First-principles data

crystal  case  theory  remark  result
freestanding (101)-oriented HfO2 thin film 8 cation layers thick, cut from the ferroelectric orthorhombic Pca2_1 phase  polar axis: c, cell area: 36 Å², adsorbed H2O: 3 per face, H⁺ moved from positive to negative face: 1  r2SCAN+rVV10  not checked against measurements; some molecules are loosely bound and turn easily; sensitive to the arrangement of H; the k-mesh can miss a band edge  electron affinity from the bulk CBM at the positive polar surface 1.95 eV; E_vac − E_CBM(bulk) at the negative polar face 0.95 eV
a free-standing (101) film of 8 cation layers cut from tetragonal (P42/nmc) ZrO2  indexed on a 3.6 × 3.6 × 5.2 Å cell, in-plane lattice relaxed, with areas as cut, bare  one-shot HSE06 on r2SCAN+rVV10 orbitals and geometries  not checked against measurements; the k-mesh can miss a band edge  electron affinity from the bulk CBM, averaged over both surfaces 2.56 eV
free-standing rutile (P42/mnm) TiO2(100) slab with 6 cation layers  +2% in-plane biaxial strain, unpassivated  r2SCAN+rVV10  not checked against measurements; the k-mesh can miss a band edge  electron affinity from the bulk CBM, averaged over both surfaces 5.43 eV
vacuum-separated Hf0.5Zr0.5O2 (001) slab containing 8 cation layers and constructed from the monoclinic structure (space group P21/c)  interleaved Hf and Zr atomic planes, adsorbate-free  HSE06 on r2SCAN+rVV10 geometries  not checked against measurements; the k-mesh can miss a band edge  electron affinity (E_vac − bulk EC), higher-E_vac face 3.05 eV; E_vac − E_CBM(bulk) at the face with the lower vacuum level 2.88 eV